DFT results

formula  system  method  remark  result
O-site vacancy in amorphous quaternary In–Ga–Zn–O, In:Ga:Zn = 2:1:1  independent structural model 5 with 171 atoms  DD-PBE0 + transition-state theory with r2SCAN prefactors  a learned potential made the glass; not checked against measurements  log10 D (cm²/s) at 100 °C, q = +2 -21.7; log10 D (cm²/s) at 200 °C, q = +2 -17.4; log10 D (cm²/s) at 300 °C, q = +2 -14.6; log10 D (cm²/s) at 400 °C, q = +2 -12.7
the reaction MoO2Br2* → MoOBr2* + O* on Mo(110) precovered with 5.3 H per nm²  1.12 nm² cell  harmonic transition-state theory on RPBE//rev-vdW-DF2  the barrier may be too high, as the path starts above the reactants' lowest state; may be too fast, as any rise to the separated fragments isn't counted  log10 of the reactive sticking probability at 300 °C, assuming no blocking by the layer 0.0
otherwise bare Si₀.₅Ge₀.₅(001)-2×1 surface, biaxially strained by −2.0% to match the in-plane lattice of Si  reaction SiH2CH3* → SiH2* + CH3* (decomposition of an adsorbed fragment; the group's CH3 moves to a surface Si atom that is three or more bonds from its site, and its Si atom bonds to a surface Ge atom that is two bonds from its site) at the two atoms of one dimer (Si-SiH2CH3 and Si-H), slab model with a 2.36 nm² lateral cell  r2SCAN+rVV10  not checked against measurements; one random arrangement of the alloy  reaction energy to the product at the most stable site found -0.67 eV
gas-phase dissociative electron attachment e⁻ + Se(iPr)2 → Se(iPr)⁻ + iPr  -  ωB97M-V//ωB97X-D3(BJ)  not checked against measurements  thermodynamic threshold (T = 0 K) 0.69 eV
gas-phase reaction Co(acac)(C2H4)2 → Co(C2H4)2 + acac  acac: acetylacetonato  a collision-limit estimate on r2SCAN-D4//PBE0-D3(BJ)  not checked against measurements; a ground state's spin is unsure  log10 of the upper-bound first-order rate constant (s⁻¹) in the high-pressure limit at 200 °C -16.9; log10 of the upper-bound first-order rate constant (s⁻¹) in the high-pressure limit at 300 °C -10.6; log10 of the upper-bound first-order rate constant (s⁻¹) in the high-pressure limit at 400 °C -6.1
Si  chromium–carbon complex (Crᵢ–C_Si), most stable geometry for each charge state  DD-r2SCAN  the pair may not be bound  charge-state +1 relaxation volume, Fermi level pinned to the valence band edge -14.7 Å³; relaxation volume for q = +1, E_F at the CBM -17.4 Å³; biaxial strain coefficient of the defect formation energy ((001) plane, tensile positive), lowest value over all orientations, charge state +1, Fermi energy at the valence-band edge 97 meV/%; maximum dE_f/dε over defect orientations for biaxial tensile strain in the (001) plane, q = +1, E_F at the VBM 150 meV/%; strain sensitivity of the defect formation energy under [110] uniaxial tensile stress, signed minimum over orientations (q = +1, Fermi level at VBM) 45 meV/%; formation energy change per unit tensile strain under [110] uniaxial stress, highest value over orientations, q = +1, E_F at the valence band maximum 85 meV/%
the gas-phase reaction Si(NMe2)3(NC4H8) → Si(NMe2)3 + NC4H8  NC4H8: pyrrolidino  ωB97M(2)//PBE0-D3(BJ)  not checked against measurements  bond strength as the dissociation enthalpy at T = 298 K 416.0 kJ mol⁻¹
diamond (C)  substitutional gold, q = -1, 2 unpaired spins  r2SCAN  rough, as its spin state depends on the k-points  on-site force constant of Au along the softest direction 37.0 eV/Å²; on-site force constant of Au along the intermediate principal axis 37.0 eV/Å²; largest eigenvalue of the on-site force-constant matrix of Au 47.7 eV/Å²